According to r²SCAN, RuTiZr (space group Cmcm) has a quadrupole coupling size (Ti) of 15.4 MHz, a highest NQR line (Ti) of 3.26 MHz, a field gradient Vzz (Ru) of -0.30 ×10²¹ V/m², a field gradient's asymmetry (Ru) of 0.12, a quadrupole coupling size (Ru) of 3.28 MHz and a highest NQR line (Ru) of 0.982 MHz. According to r²SCAN, InAsF6 (space group R-3) has a quadrupole coupling size (As) of 2.82 MHz, a highest NQR line (As) of 1.41 MHz, a field gradient Vzz (F) of 19.7 ×10²¹ V/m² and a field gradient's asymmetry (F) of 0.09. At the r²SCAN level, Au2NbGa (space group P4/mmm) shows a quadrupole coupling size (Ga) of 9.28 MHz and a highest NQR line (Ga) of 4.64 MHz. At the r²SCAN level, RbLi2Ga2B3O9 (space group P2/c) shows a quadrupole coupling size (Li) of 0.152 MHz, a highest NQR line (Li) of 0.080 MHz, a field gradient Vzz (Ga) of 3.06 ×10²¹ V/m², a field gradient's asymmetry (Ga) of 0.48, a quadrupole coupling size (Ga) of 12.6 MHz and a highest NQR line (Ga) of 6.56 MHz. At the r²SCAN level, ScCrPoO6 (space group P-31c) shows a quadrupole coupling size (Cr) of 2.35 MHz, a highest NQR line (Cr) of 1.18 MHz, a field gradient Vzz (Po) of 10.6 ×10²¹ V/m², a field gradient's asymmetry (Po) of 0.20, a field gradient Vzz (O) of 10.1 ×10²¹ V/m² and a field gradient's asymmetry (O) of 0.92. At the r2SCAN+U level, CdCoAsO5H (space group Pnma) shows a quadrupole coupling size (As) of 30.4 MHz and a highest NQR line (As) of 15.8 MHz. According to r²SCAN, BaTiTeO6 (space group P-31c) has a quadrupole coupling size (Ti) of 6.79 MHz, a highest NQR line (Ti) of 1.45 MHz, a field gradient Vzz (Te) of 0.00 ×10²¹ V/m², a field gradient Vzz (O) of 9.06 ×10²¹ V/m², a field gradient's asymmetry (O) of 0.13 and a quadrupole coupling size (O) of 5.61 MHz. According to r²SCAN, CoHfLa2 (space group Pnma) has a quadrupole coupling size (Hf) of 1565 MHz, a highest NQR line (Hf) of 333 MHz, a field gradient Vzz (Co) of -8.33 ×10²¹ V/m², a field gradient's asymmetry (Co) of 0.33, a quadrupole coupling size (Co) of 84.6 MHz and a highest NQR line (Co) of 17.9 MHz. According to r²SCAN, CdInIO6 (space group P-31c) has a quadrupole coupling size (O) of 8.73 MHz and a highest NQR line (O) of 2.45 MHz. According to r²SCAN, InZnHo (space group P63/mmc) has a quadrupole coupling size (In) of 153 MHz and a highest NQR line (In) of 25.5 MHz. At the r²SCAN level, KNO3 (space group R3m) shows a quadrupole coupling size (N) of 0.024 MHz, a highest NQR line (N) of 0.018 MHz, a field gradient Vzz (O) of 21.6 ×10²¹ V/m², a field gradient's asymmetry (O) of 0.85, a quadrupole coupling size (O) of 13.4 MHz and a highest NQR line (O) of 3.63 MHz. According to r²SCAN, Mg2VN3 (space group C2/c) has a quadrupole coupling size (V) of 9.46 MHz and a highest NQR line (V) of 2.03 MHz. At the r²SCAN level, GaRu (space group C2/m) shows a quadrupole coupling size (Ga) of 26.3 MHz and a highest NQR line (Ga) of 13.3 MHz. According to r²SCAN, Mg2NiIn8 (space group P4/mmm) has a quadrupole coupling size (Ni) of 0.164 MHz and a highest NQR line (Ni) of 0.082 MHz. According to r2SCAN+rVV10, UKI2Br8 (space group P-1) has a quadrupole coupling size (I) of 2819 MHz and a highest NQR line (I) of 846 MHz. At the r2SCAN+rVV10 level, C10H23NOZn (space group P-1) shows a quadrupole coupling size (Zn) of 39.2 MHz, a highest NQR line (Zn) of 11.6 MHz, a field gradient Vzz (O) of 15.5 ×10²¹ V/m², a field gradient's asymmetry (O) of 0.50, a quadrupole coupling size (O) of 9.57 MHz and a highest NQR line (O) of 2.75 MHz.